Calculated properties

Si DB (3 N back-bonds) with Sb on the Si site, Si3N4 on polar Al0.25Ga0.75N, near-interface, 5.1 Å into the amorphous Si3N4 from interface 2, the N face, (000-1), of Al0.25Ga0.75N against Si3N4 by TASK (remark: one site in one model; one charge is only metastable; the glass itself may hold the carrier; involves a charge at which the stack's own anions bond to each other; the same calculation in HSE06 missed its lab check) -> trap energy ET − EV for the +2/+1 transition, with respect to the Al0.25Ga0.75N valence band 0.51 eV